First-principles data

With r²SCAN shifted to the HSE06 gap, we obtain for LuSnSbO6 (space group P312) an optical absorption edge at 1 μm⁻¹ (direct transitions only) of 4.88 eV, a calculated excess of the optical onset over the energy gap of 0.14 eV, an optical absorption edge at 10 μm⁻¹ (direct transitions only) of 5.81 eV, a direct optical absorption coefficient α at λ = 589 nm of 0.00 per μm and an ideal PCE at 0.5 μm absorber thickness (direct transitions only) of 0.0 %. With r2SCAN, we obtain for Ba3Pd7Cu2 (space group R-3m) a shear modulus of 32.5 GPa, an elastic modulus of 87.2 GPa, a Poisson's coefficient ν of 0.34, a ρ of 8.97 g/cm^3, a bulk modulus of 90.3 GPa and a universal anisotropy of 0.41.